Calculated properties

When Sr2Sn3O8 (C2/m) is calculated with r2SCAN, the isochoric specific heat at 298 K is 0.386 J/(g K).